First-principles data

| Crystal | Space group | System | Theory | Remark | Result |
|---|---|---|---|---|---|
| TaTi3P2 | I4mm | - | DFT-LDA | doubtful: the average over energy may be far from the value at the Fermi level itself, and can even change the other way | density of states within about 0.2 eV of the Fermi level 0.614 states/eV per atom |
| La6GeTe3S2 | C2/m | +2.4% uniaxial strain along [010] | r2SCAN meta-GGA | - | longest distance from La to its first shell of neighbours 3.297 Å; mean transverse strain -0.730 % |
| TaCo4Au | F-43m | opposite spins on successive (001) layers | r2SCAN meta-GGA | - | theoretical band gap 0.00 eV |
| AgAuAl2S4 | P222_1 | at the lattice parameters of AgAuGa2S4 | DFT-LDA | - | mean electron effective mass 0.18 m_e |
| Ti2Al3Co3 | R-3m | - | r2SCAN meta-GGA | - | bulk modulus 159 GPa |
| Sn2As2Se | R-3m | - | rev-vdW-DF2 | - | volume 24.1 Å³/atom |
| In4HgTe3 | Pmmm | - | HSE06 hybrid DFT | - | theoretical band gap 0.00 eV |
| SnZn5SeTe5 | Cm | - | PET-OMAD-S (machine-learned potential) | - | formation energy -0.26 eV/atom |